Computed values

LiSr2Sn3 (P6/mmm, #191) was studied in r2SCAN+rVV10, where its formation energy equals -0.65 eV per atom.

CaPdSn2 (Cmcm, #63) was studied in r2SCAN, where its formation energy equals -0.69 eV per atom.

Na2LiAlH6 (Fm-3m) was studied in r2SCAN+rVV10, where its formation energy equals -0.31 eV per atom.

KAuPo (Pmma, #51) was studied in r2SCAN+rVV10, where its formation energy equals -0.58 eV per atom.

Zn2Ga (P-6m2, #187) was studied in r2SCAN, where its formation energy equals 0.08 eV per atom.

Within r2SCAN+rVV10, Rb2(N3)Br (P4/mbm, #127) is found to have a formation energy of -0.83 eV per atom.

Rb2Mg4P3 (P-3m1) was studied in r2SCAN, where its formation energy equals -0.68 eV per atom.

Ca3Mg3W2O12 (R3, #146) was studied in r2SCAN, where its formation energy equals -2.91 eV per atom.